First-principles data

According to ωB97M-V//ωB97X-D3(BJ), the formation of the Ta(NH2)2⁺/O⁻ ion pair in electron collisions with free TaO(NH2)2 molecules (remark: not checked against measurements; a ground state's spin is unsure) has a minimum energy thermochemically required for the reaction at 0 K of 13.12 eV.
According to ωB97M-V//ωB97X-D3(BJ), the process NbO2Br(g) + e⁻ → NbOBr(g) + O⁺(g) + 2e⁻ (remark: not checked against measurements) has a minimum energy thermochemically required for the reaction at 0 K of 20.36 eV.
At the CCSD(T)//ωB97X-D3(BJ) level, the gas-phase dissociative electron attachment e⁻ + Hf(NH2)3 → Hf(NH2)2 + NH2⁻ (remark: not checked against measurements; the spin-orbit correction may lower a closed shell slightly too much) shows a minimum energy thermochemically required for the reaction at 0 K of 3.46 eV.
According to CCSD(T)//ωB97X-D3(BJ), the gas-phase dissociative electron attachment e⁻ + AlH2(nPr) → AlH2 + nPr⁻ (remark: not checked against measurements) has a minimum energy thermochemically required for the reaction at 0 K of 3.31 eV.